First-principles data

r²SCAN run on Cu (Fm3̄m), substitutional Se solute on the Cu site at a coherent (111) twin boundary (remark: this method missed its lab check) finished: Δγ per 1% of sites (dilute random solution estimate) = -6.1 mJ/m²
r²SCAN run on amorphous In-Ga-Zn-O (In:Ga:Zn = 2:3:1), O atom (bonded to 1 In and 2 Ga; 2.64 Å from the defect) at interstitial H (charge -1; as a hydroxyl; nearest metals Zn at 2.5 Å, Ga at 2.5 Å, Ga at 2.6 Å, Ga at 2.8 Å and Ga at 3.2 Å) (remark: such values missed their lab check; a learned potential made the glass; metals trap two of the electrons, and in HSE06 such forms are almost never as stable as charge +1) finished: nuclear quadrupole coupling constant C_Q of ¹⁷O = 6.01 MHz, electric field gradient asymmetry parameter = 0.24